Simulation summary

## ZrCp(NMe2)3 adsorbed on the bare Pd(111) surface, associative (non-dissociative) adsorption at 0.95 nm⁻²
r2SCAN+rVV10 results
shortest bond from adsorbate N to surface Pd: 2.15 Å
largest change in Zr-N bond length on adsorption: 0.133 Å
largest change in Zr-C bond length on adsorption: 0.083 Å
largest change in C-N bond length on adsorption: 0.022 Å